the gas-phase dissociation Ni(CO)3(PMe3)⁻ (in loosely held pieces) → Ni(CO)3⁻ + PMe3 was studied in ωB97M-V//ωB97X-D3(BJ) (remark: not checked against measurements; the double hybrid and the other functionals disagree; the ion is at best metastable; a dipole-bound anion wouldn't show in this basis), where its dissociation energy at 0 K equals 0.30 eV.
Within ωB97M-V//ωB97X-D3(BJ), the gas-phase dissociation Ru(CO)2(tBu-dad)⁺ → Ru(CO)2⁺ + tBu-dad (tBu-dad: 1,4-di-tert-butyl-1,4-diazabutadiene) (remark: not checked against measurements; far from the other functionals) is found to have a dissociation energy at 0 K of 4.38 eV.
Within ωB97M-V//ωB97X-D3(BJ), the gas-phase dissociation GaH2(hmds)⁻ → GaH(hmds) + H⁻ (hmds: bis(trimethylsilyl)amido) (remark: not checked against measurements) is found to have a dissociation energy at 0 K of 3.04 eV.
Within ωB97M-V//ωB97X-D3(BJ), the gas-phase dissociation CrCp(CO)2(NO)⁺ → Cr(CO)2(NO) + Cp⁺ (remark: not checked against measurements; the double hybrid and the other functionals disagree; spin-contaminated) is found to have a dissociation energy at 0 K of 5.35 eV.
the gas-phase dissociation Ti(OMe)4(OMe2)⁺ → Ti(OMe)4⁺ + Me2O was studied in ωB97M-V//ωB97X-D3(BJ) (remark: not checked against measurements), where its dissociation energy at 0 K equals 1.10 eV.
Within ωB97M-V//ωB97X-D3(BJ), the gas-phase dissociation Co(acac)(CO)⁺ → Co(CO) + acac⁺ (rearranged) (acac: acetylacetonato) (remark: not checked against measurements; spin-contaminated) is found to have a dissociation energy at 0 K of 5.84 eV.
the gas-phase dissociation MgCp(tBu)⁻ → Mg(tBu) + Cp⁻ was studied in ωB97M-V//ωB97X-D3(BJ) (remark: not checked against measurements; the ion is at best metastable), where its dissociation energy at 0 K equals 1.74 eV.
the gas-phase dissociation WOCl4(py)⁺ → WOCl4 + pyridine⁺ (py: pyridine) was studied in ωB97M-V//ωB97X-D3(BJ) (remark: not checked against measurements), where its dissociation energy at 0 K equals 0.77 eV.
Within ωB97M-V//ωB97X-D3(BJ), the gas-phase dissociation Zr(NCO)(NMe2)3⁻ → Zr(NMe2)3 + NCO⁻ (remark: not checked against measurements) is found to have a dissociation energy at 0 K of 2.01 eV.
the gas-phase dissociation Sc(NH2)(NEtMe)2⁺ (rearranged) → Sc(NH2)(NEtMe) + NEtMe⁺ (rearranged) was studied in ωB97M-V//ωB97X-D3(BJ) (remark: not checked against measurements), where its dissociation energy at 0 K equals 2.06 eV.
the gas-phase dissociation Cr(CO)4(CNMe)⁺ → Cr(CO)4 + CNMe⁺ (CNMe: methyl isocyanide) was studied in ωB97M-V//ωB97X-D3(BJ) (remark: not checked against measurements; far from the other functionals; the double hybrid and the other functionals disagree; a ground state's spin is unsure), where its dissociation energy at 0 K equals 6.64 eV.
Within ωB97M-V//ωB97X-D3(BJ), cleavage of free SbH2(NiPr2)⁺ into SbH2 and NiPr2 with the charge remaining on SbH2 (remark: not checked against measurements; the ion is at best metastable) is found to have a dissociation energy at 0 K of 3.38 eV.